compound  space group  case  method  remark  electron band mass [mₑ]  experimental value
Bi2ScFeO6  Cm  -  DFT-PBE  doubtful  2.93  -
ordered SnS1.75Se0.25  Cm  -1% strain applied along the [001] axis  DFT (LDA)  -  0.31  -
CaGeCl4  P4/nmm  -  rev-vdW-DF2  -  0.67  -
GaAl6N7  R3m  biaxially strained by +3% in the (0001) plane  DFT (LDA)  -  0.38  -
BaAlGaO3Cl2  P-62c  -  DFT-PBEsol  -  0.36  -
zinc-blende ZnS  -  -  revPBE  -  0.18  electron mass 0.34 m_e (zincblende, average mass at zone centre)
ZrSn2S6  C2/m  -2.25% biaxial (001) strain at constant perpendicular cell length  r²SCAN+D3(BJ)  -  0.69  -
ordered Hf0.5Zr0.25Ti0.25O2  P2  -  PBE+U  -  0.91  -
Ga6AlP3As4  R3m  +1.5% uniaxial strain along [11-20]  DFT-r2SCAN  -  0.20  -
TeMoO6  P4/mbm  -  DFT-r2SCAN  doubtful  0.21  -
SnSSe  -  sheet, +1.5% biaxial strain in its plane  PBE+SOC  -  0.37  -
c-ZrO2  -  at a pressure of 3 GPa  DFT-PBE  -  0.81  -